Simulation summary

formula  symmetry  case  functional  remark  result  measured
Pt₂Al₃  P3̄m1, No. 164  Al-rich by 0.2 at.%  r²SCAN + dilute-defect thermodynamics  this method missed its lab check on diffusion in compounds  effective activation energy at 300 °C of diffusion by the Al vacancy, formation plus migration (in the basal plane) 3.70 eV; effective activation energy at 300 °C of diffusion by the Pt vacancy, formation plus migration (in the basal plane) 3.17 eV; effective activation energy at 300 °C of diffusion by the Pt antisite-vacancy pair, formation plus migration (in the basal plane) 8.01 eV; effective activation energy at 300 °C of diffusion by the Al interstitial, formation plus migration (in the basal plane) 1.94 eV; effective activation energy at 300 °C of diffusion by the Pt interstitial, formation plus migration (in the basal plane) 4.90 eV  -
CH₃NCHC* → CH₂NCHC* + H* on Co/Si-terminated CoSi(100)  -  -  optB88-vdW//rev-vdW-DF2  the same calculation in rev-vdW-DF2 missed its lab check  activation barrier from the adsorbed reactant 1.45 eV  -
gaseous MoCl4(OEt)  -  name: tetrachloro(ethoxo)molybdenum  binary-encounter-Bethe (BEB) theory on Hartree-Fock orbitals with an ωB97M-V threshold  not checked against measurements; its ionization threshold is unsure; Hartree-Fock's electronic state may differ from DFT's  peak total electron-impact ionization cross section 22.0 Å²; electron energy at the peak of the ionization cross section 76 eV  -
N on O's site in amorphous Ga-Zn oxide (Ga:Zn = 1:2)  -  charge -1, as a nitride ion, with N bonded to Zn at 1.86 Å, Ga at 1.91 Å, Zn at 2.02 Å, Zn at 2.08 Å  r2SCAN meta-GGA  a learned potential made the glass  highest harmonic wavenumber of the defect's atoms, with the host held 699 cm-1; Bader charge of that N -1.53 e  -
a-In–Ga–Zn–O with cation ratio In:Ga:Zn = 4:1:1  -  12 non-hydroxyl O atoms (those within 4 Å of the defect) at interstitial H (charge -1; as a hydroxyl; nearest metals Zn at 2.5 Å, In at 2.8 Å, In at 2.8 Å, Ga at 3.0 Å and Ga at 3.1 Å)  r2SCAN meta-GGA  not checked against measurements; a learned potential made the glass; it may ionize in a larger cell; metals trap two of the electrons, and in HSE06 such forms are almost never as stable as charge +1; without the cell's charged background, about 0.2 eV higher per unit of positive charge  mean initial-state O 1s binding-energy shift (relative to the same atoms without the defect) 0.01 eV  -
α-quartz SiO₂  -  O vacancy adjacent to a B substitutional on Si, net spin moment: 1 μB for charge 0, 0 μB for charge -1  HISS  the pair isn't bound at some charges; one vibration describes it poorly; such values missed their lab check  Huang Rhys factor (charge 0, from the geometry of charge -1) 130; effective phonon energy (charge 0, along the 0/-1 configuration coordinate) 22 meV; Huang Rhys factor (charge -1, from the geometry of charge 0) 52; effective phonon energy (charge -1, along the 0/-1 configuration coordinate) 33 meV; emission width at 0 K (electron capture at charge 0) 0.52 eV; emission width at 0 K (hole capture at charge -1) 0.67 eV  -
NiAl  Pm-3m  interstitial B  RPBE  not checked against measurements  formation energy relative to that of B's most stable site (extreme Ni-rich limit, where a native defect costs no energy) 1.53 eV; formation energy relative to that of B's most stable site (extreme Al-rich limit, where a native defect costs no energy) 0.93 eV; formation energy relative to that of B's most stable site (chemical potentials midway between their two extremes) 1.08 eV  -
CO₂ on clean monoclinic HfO₂(1̄11)  -  molecular adsorption, coverage 0.76 nm⁻²  r²SCAN+rVV10  -  adsorption energy (negative if bound) -1.44 eV  -
diamond cubic Si  Fd-3m  interstitial Ru, charge +1, spin 1/2, about D2d symmetry, nucleus: Si with 4 Si at 2.36 Å, 6.11 Å from the atom with the most spin, mean of 8 alike  r²SCAN on HSE06 geometries  the isotropic part lacks core polarization  isotropic ²⁹Si hyperfine coupling a -1.95 MHz; axial ²⁹Si hyperfine coupling b (A∥ = a + 2b) -0.75 MHz  -
amorphous InGaZnO4 (cooled at 3 K/ps)  -  Ga atom (neighbours O at 1.83, 1.84, 1.84 and 1.92 Å; nearest metal Zn at 3.16 Å; 2.75 Å from the defect) at interstitial H (charge 0; as H on metal; nearest metals Zn at 1.8 Å, Ga at 2.7 Å, Zn at 2.8 Å, Ga at 3.1 Å and Ga at 3.2 Å)  r2SCAN meta-GGA  a learned potential made the glass; this method's Ga and In couplings were 30 to 70% too small in two measured radicals; the isotropic part lacks core polarization; this form is never the stable one in HSE06  isotropic ⁶⁹Ga hyperfine coupling -21.1 MHz; principal ⁶⁹Ga hyperfine value (smallest in size) -20.4 MHz; principal ⁶⁹Ga hyperfine value (middle in size) -21.4 MHz; principal ⁶⁹Ga hyperfine value (largest in size) -21.6 MHz  -
MgAg₂In  Fm3̄m, No. 225  after r2SCAN structural relaxation  LAK + Boltzmann transport with a constant relaxation time  the same calculation in r2SCAN missed its lab check on Hall coefficients for a constant mean free path; the lattice has imaginary phonons at 295 K in one or more functionals  ordinary weak-field Hall coefficient at 295 K (negative if electron-like) 1.57 ×10⁻¹⁰ m³/C  -
a-In–Ga–Zn–O with cation ratio In:Ga:Zn = 1:3:2  -  Ga atom (bonded to 5 O; to 4 O without the defect; 2.76 Å from the defect) at interstitial H (charge -1; as H on metal; nearest metals Ga at 1.6 Å, Ga at 2.4 Å, Zn at 2.4 Å, Ga at 2.8 Å and Zn at 2.9 Å)  r2SCAN meta-GGA  such values missed their lab check; a learned potential made the glass; usually not the lowest form at this charge; includes a lasting rearrangement of the glass  quadrupole coupling C_Q of ⁷¹Ga 21.8 MHz; field-gradient asymmetry η 0.01  -
a-In–Ga–Zn–O with cation ratio In:Ga:Zn = 2:1:1  -  18 Zn atoms, quenched sample no. 3, free of defects  r2SCAN meta-GGA  not checked against measurements; a learned potential made the glass  standard deviation over atoms of the initial-state Zn 1s shift 0.24 eV; lowest initial-state Zn 1s binding-energy shift (relative to their mean) -0.46 eV; highest initial-state Zn 1s binding-energy shift (relative to their mean) 0.51 eV  -
Ge–H bond cleavage by F⁻ in the germanium cluster model GeH(GeH₃)₂–H in aqueous solution  -  adduct-free direct pathway, 1 M etchant, 3 added explicit waters  LC-ωPBE-D3(BJ)/SMD//B3LYP-D4  this method missed its lab check; ωB97M-V's barriers for Ge and SiGe are far above those from measured etch rates  Gibbs energy barrier at 25 °C (largest rise from the reactants or any minimum reached first) 180.6 kJ/mol; log10 of the Eyring rate per bond in s⁻¹ (25 °C, 1 mol/L of etchant) -18.8  -
a-In–Ga–Zn–O with cation ratio In:Ga:Zn = 2:1:3  -  Zn atom (bonded to 4 O; 2.81 Å from the defect) at interstitial H (charge -1; as a hydroxyl; nearest metals Zn at 2.4 Å, Zn at 2.6 Å, In at 2.7 Å, In at 2.7 Å and Zn at 2.8 Å)  LAK on r²SCAN geometries  such values missed their lab check; a learned potential made the glass; it may ionize in a larger cell; metals trap two of the electrons, and in HSE06 such forms are almost never as stable as charge +1; includes a lasting rearrangement of the glass; the sign means little, as η is near 1  quadrupole coupling C_Q of ⁶⁷Zn -17.5 MHz  -
Si cluster model SiH(SiH₃)₂-H undergoing Si-H oxidation by H₂O₂ in water  -  stepwise oxidative pathway, 1 M etchant, 3 added explicit waters  ωB97M-V/C-PCM//B3LYP-D4  this method missed its lab check  Gibbs energy barrier at 25 °C (largest rise from the reactants or any minimum reached first) 148.9 kJ/mol; log10 of the Eyring rate per bond in s⁻¹ (25 °C, 1 mol/L of etchant) -13.3  -
silicon dangling bond with two N neighbors and one O neighbor, near the interface between Si(001) and Si₄O₅N₂  -  4.1 Å into the amorphous Si4O5N2 from interface 1, total charge 0, reaction: Si-F + H2O → Si-OH + HF  HSE06 + transition-state theory with a kT/h prefactor  one path at one site in one model; an end point may not be fully relaxed; not checked against measurements  log10 of the zero-point-corrected forward rate per second (at 125 °C) -7.0; log10 of the zero-point-corrected forward rate per second (at 400 °C) 1.3  -
iPr-dad adsorbed on Ni(111)  -  iPr-dad: 1,4-diisopropyl-1,4-diazabutadiene  rev-vdW-DF2  this method missed its lab check on binding energies  harmonic free energy of adsorption at 10 Pa (200 °C) -1.12 eV; harmonic free energy of adsorption at 10 Pa (300 °C) -0.80 eV; harmonic free energy of adsorption at 10 Pa (400 °C) -0.48 eV  -
amorphous HfO2 between W(110) electrodes with 6.2 more O per nm²  -  W atom (bonded to 2 O at 2.04 to 2.09 Å and 8 W at 2.64 to 3.26 Å; in the electrode's outer plane) in a stack  PBEsol ΔSCF on r²SCAN geometries  atoms' shifts narrowly missed their lab check; one small model of the interface; the stack has a lower, rebuilt form  core-level W 4f7/2 binding energy (from the Fermi level, calibrated to one measured line) 31.47 eV; core-level W 4f binding-energy shift (relative to the mean line inside the electrode) 0.35 eV; initial-state part of the W 4f shift (relative to the mean line inside the electrode) 0.53 eV; final-state (screening) part of the W 4f shift (relative to the mean line inside the electrode) -0.18 eV  -
pristine W(110)  -  Mo atom (in ClMoO2; bonded to 2 O and Cl, and to W of the surface) of the adsorbed product of the step MoO2Cl2 → MoO2Cl* + Cl*, areal coverage of 0.88 per square nanometer  r²SCAN ΔSCF on r²SCAN+rVV10 geometries  not checked against measurements; the product may have lower forms; less sure for a transition metal in a compound  core-level Mo 3d5/2 binding-energy shift (relative to Mo bonded to 2 O and 2 Cl in gaseous MoO2Cl2, after adding the adsorbate-free surface's work function) -6.16 eV; initial-state part of the Mo 3d5/2 shift (relative to Mo bonded to 2 O and 2 Cl in gaseous MoO2Cl2, after adding the adsorbate-free surface's work function) -2.15 eV; final-state (screening) part of the Mo 3d5/2 shift (relative to Mo bonded to 2 O and 2 Cl in gaseous MoO2Cl2, after adding the adsorbate-free surface's work function) -4.01 eV  -
a-In–Ga–Zn–O with cation ratio In:Ga:Zn = 1:3:6  -  O atom (bonded to 4 Zn at 1.98 to 2.35 Å), quenched sample no. 3, free of defects  LAK on r²SCAN geometries  such values missed their lab check; a learned potential made the glass; the sign means little, as η is near 1  quadrupole coupling C_Q of ¹⁷O 2.46 MHz  -
La-doped ferroelectric orthorhombic HfO₂ (Pca2_1) with 12.5% of the cations substituted, the dopants clustered on neighboring sites and charge-compensating vacancies on 3.12% of the O sites  -  mechanically free, Hf₂₈La₄O₆₂ cell, monodomain, long axis as 1, polarization as 3, sign of P taken from the fluorite reference  HSE06 hybrid DFT  not checked against measurements; the polar phase is strongly distorted; uncertain, as one strain is very soft; functionals disagree widely  piezoelectric constant d33 -0.4 pm/V  -
Zr/ZrSi₂(021) adatom layer (Si-terminated substrate, axes c < a < b)  -  0.92 nm² of surface per periodic cell  r²SCAN+rVV10//rev-vdW-DF2  not checked against measurements; lies above a mixture of thinner and denser layers in rev-vdW-DF2; may be too high, as it was run without spin  mean formation energy per adsorbate (3.3 per nm², against Zr(s)) -0.20 eV; mean formation energy per adsorbate (5.5 per nm², against Zr(s)) -0.12 eV; mean formation energy per adsorbate (6.6 per nm², against Zr(s)) -0.16 eV; mean formation energy per adsorbate (8.7 per nm², against Zr(s)) -0.24 eV; mean formation energy per adsorbate (10.9 per nm², against Zr(s)) -0.17 eV  -
the reaction Mo(C6H6)2* + O* → Mo(cyclo[CCHCHCHCHCH])(C6H6)* + OH* on Mo(321)  -  -  harmonic transition-state theory on RPBE//rev-vdW-DF2  -  log10 of the forward rate constant in s⁻¹ (200 °C, per site at unit coverages) -8.0; log10 of the forward rate constant in s⁻¹ (300 °C, per site at unit coverages) -4.6; log10 of the forward rate constant in s⁻¹ (400 °C, per site at unit coverages) -2.1; log10 of the backward rate constant in s⁻¹ (300 °C, per site at unit coverages) -10.1  -
interstitial H near the a-HfO₂/a-InGa₃Zn₂O₈ interface  -  d = 6.0 Å from interface 2 into a-HfO₂, bonding: 1 O (q = +1), 2 Hf (q = -1)  HSE06 hybrid DFT  one site in one model; this method missed its lab check  isotropic H-1 hyperfine coupling of the atom with the most spin (charge state 0) 1053.9 MHz  -
hexagonal Mg₂Ni  -  -  r2SCAN meta-GGA  -  lattice constant a 5.150 Å; lattice constant c 13.105 Å  a = 5.19, c = 13.22 Å (hexagonal)
Al,Gd-codoped polar orthorhombic (Pca2_1) HfO₂ with Al on 3.12% and Gd on 3.12% of the cation sites and compensating vacancies on 1.56% of the O sites  -  stress-free, Hf₃₀AlGdO₆₃ SQS supercell, one configuration  HSE06 on r²SCAN+rVV10 geometries  not checked against measurements; 4f levels left out  theoretical band gap (counting any defect levels) 5.40 eV  -
gas-phase dissociative electron attachment e⁻ + Ga(NEtMe)3 → Ga(NEtMe)2 + NEtMe⁻  -  -  B2GP-PLYP-D3(BJ)//ωB97X-D3(BJ)  not checked against measurements  thermochemical threshold energy at 0 K 2.62 eV  -
amorphous In-Ga oxide (In:Ga = 1:2)  -  O atom (bonded to 2 In and 1 Ga; 3.46 Å from the defect) at an O vacancy (charge +2; the missing O was bonded to 4 In; nearest metals In at 2.0 Å, In at 2.2 Å, In at 2.5 Å, Ga at 3.2 Å and In at 3.5 Å)  r2SCAN meta-GGA  not checked against measurements; a learned potential made the glass; includes a lasting rearrangement of the glass; without the cell's charged background, about 0.2 eV higher per unit of positive charge; with the core hole its sign may differ  initial-state O 1s binding-energy shift (relative to its element's mean in the defect-free film) -0.21 eV; initial-state O 1s binding-energy shift (relative to the same atom without the defect) 0.05 eV  -
α-MoTe₂  -  Re substitutional on Mo  r²SCAN+rVV10 with HSE06 band edges  such peaks were too low in GaN  emission peak if radiative (hole capture at charge 0) 0.70 eV  -
gaseous Co(chd)  -  name: (1,3-cyclohexadiene)cobalt  ωB97M-V//ωB97X-D3(BJ)  not checked against measurements; a ground state's spin is unsure  adiabatic ionization energy 5.52 eV  -
gaseous WF5(OiPr)  -  -  PBE0-D3(BJ)  -  shortest W-F distance (centre to ligand) 1.844 Å; longest W-F distance (centre to ligand) 1.857 Å; W-O distance (centre to ligand) 1.802 Å; intrinsic atomic orbital charge on the central W 2.38 e; Bader charge on the central W 3.49 e  -